Computed values

HfS$_4$Si (Cmmm); PET-OMAD-S (machine-learned potential); V/N: 19 Å³/atom
ordered Sn$_{0.25}$Si$_{0.25}$Ge$_{0.5}$ (R3m); GFN1-xTB (tight binding); V/N: 25 Å³/atom